Simulation summary

interstitial H in loosely packed, low-density amorphous InGaZnO4 (4.75 g/cm³), q = -1, d(H–Ga) = 1.56 Å, 2.00 Å, d_min(H···O) = 2.25 Å
functional: r2SCAN meta-GGA
remark: a learned potential made the glass; this method's wavenumbers just missed their lab check
highest harmonic wavenumber of H: 1929 cm-1
Bader charge of H: -0.42 e

single H substituting for one O in amorphous In–Ga oxide of composition In:Ga = 1:2, charge state -1, H bonded to Ga (1.52 Å), closest O 2.35 Å away from H
functional: r2SCAN meta-GGA
remark: a learned potential made the glass; this method's wavenumbers just missed their lab check
highest harmonic wavenumber of H: 2089 cm-1
Bader charge of H: -0.36 e

interstitial H in non-crystalline In-Ga oxide of metal ratio In:Ga = 1:1, q = -1, d(H–Ga) = 1.60 Å, d(H–In) = 1.92 Å, d_min(H···O) = 2.37 Å
functional: r2SCAN meta-GGA
remark: a learned potential made the glass; this method's wavenumbers just missed their lab check
highest harmonic wavenumber of H: 2012 cm-1
Bader charge of H: -0.49 e

interstitial H in amorphous In-Ga oxide (In:Ga = 3:1), charge -1, with H bonded to Ga at 1.53 Å, In at 2.27 Å, and 2.14 Å from the nearest O
functional: r2SCAN meta-GGA
remark: a learned potential made the glass; this method's wavenumbers just missed their lab check
highest harmonic wavenumber of H: 2108 cm-1
Bader charge of H: -0.41 e

single H substituting for one O in amorphous Ga–Zn oxide of composition Ga:Zn = 2:1, charge state +1, H bonded to Ga (1.55 Å), closest O 2.77 Å away from H
functional: r2SCAN meta-GGA
remark: a learned potential made the glass; this method's wavenumbers just missed their lab check
highest harmonic wavenumber of H: 1953 cm-1
Bader charge of H: -0.39 e

H interstitial in amorphous In-Sn-Zn-O (In:Sn:Zn = 3:1:2), q = -1, d(H–Zn) = 1.72 Å, d(H–In) = 2.01 Å, d_min(H···O) = 2.54 Å
functional: r2SCAN meta-GGA
remark: a learned potential made the glass; this method's wavenumbers just missed their lab check
highest harmonic wavenumber of H: 1404 cm-1
Bader charge of H: -0.47 e

single H substituting for one O in amorphous Ga–Zn oxide of composition Ga:Zn = 1:1, q = -1, d(H–Zn) = 1.58 Å, 1.89 Å, d_min(H···O) = 2.61 Å
functional: r2SCAN meta-GGA
remark: a learned potential made the glass; this method's wavenumbers just missed their lab check
highest harmonic wavenumber of H: 1640 cm-1
Bader charge of H: -0.43 e

an O vacancy holding one H in amorphous In-Ga-Zn oxide (In:Ga:Zn = 10:1:1), charge +1, with H bonded to In at 1.84 Å, In at 2.05 Å, and 2.36 Å from the nearest O
functional: r2SCAN meta-GGA
remark: a learned potential made the glass; this method's wavenumbers just missed their lab check
highest harmonic wavenumber of H: 1546 cm-1
Bader charge of H: -0.46 e